DFT-r2SCAN gives MnFe5PtCo (space group Amm2, #38) (at 7.5 GPa) a theoretical VBM–CBM gap of 0.0 eV.